## trigonal InGa₃N₃As in P3m1
DFT-PBEsol results
remark: without LO-TO splitting
ω_max(Γ): 618 cm-1